The point defect Rh$_{\mathrm{Hf}}$ in ordered Hf$_{0.5}$Zr$_{0.5}$O$_{2}$ (Pc) (polar orthorhombic phase, Hf and Zr in alternate (001) planes, charge 0, spin 1/2, about C1 symmetry, nucleus: Rh with 6 O at 1.94 to 2.09 Å, part of the defect and with the most spin) was studied in r²SCAN on HSE06 geometries (remark: transition-metal guests' couplings missed their lab check; the orbital term is left out, and may be large), where its ¹⁰³Rh isotropic hyperfine parameter a equals 43.5 MHz and its anisotropic ¹⁰³Rh hyperfine constant b (A∥ = a + 2b) equals 20.2 MHz.
Interstitial Rh in 4H-SiC (P63mc) (4H polytype, charge +2, spin 1/2, about Cs symmetry, nucleus: Rh with 6 C at 2.16 to 2.32 Å and 5 Si at 2.16 to 2.63 Å, part of the defect and with the most spin) was studied in DD-PBE0 on HSE06 geometries (remark: transition-metal guests' couplings missed their lab check; the orbital term is left out, and may be large), where its ¹⁰³Rh isotropic hyperfine parameter a equals 34.9 MHz and its anisotropic ¹⁰³Rh hyperfine constant b (A∥ = a + 2b) equals -17.8 MHz.